Computed values

We ran LAK on r2SCAN geometries on a Ga atom (bonded to 4 O; 3.40 Å from the defect) at an O vacancy (charge 0; the missing O was bonded to 2 In and 2 Zn; nearest metals In at 1.5 Å, Zn at 2.3 Å, In at 2.3 Å, Zn at 3.3 Å and Ga at 3.4 Å) in amorphous InGaZnO4 of low density (5.24 g/cm³) (remark: such values missed their lab check; a learned potential made the glass) and found that its ⁷¹Ga NMR quadrupolar coupling parameter C_Q is 16.6 MHz.